Calculated properties

Calculations on gaseous Ga(OH)(Me-amd)2 (name: bis(N,N'-dimethylacetamidinato)(hydroxo)gallium) with G0W0@ωB97X-D3(BJ)//ωB97X-D3(BJ) (remark: not checked against measurements) yield a binding energy of occupied level 26 (counted from the highest, with levels of like energy grouped) of 24.6 eV, a binding energy of occupied level 27 (counted from the highest, with levels of like energy grouped) of 24.6 eV, a binding energy of occupied level 28 (counted from the highest, with levels of like energy grouped) of 26.4 eV, a binding energy of occupied level 29 (counted from the highest, with levels of like energy grouped) of 28.7 eV and a binding energy of occupied level 30 (counted from the highest, with levels of like energy grouped) of 29.0 eV.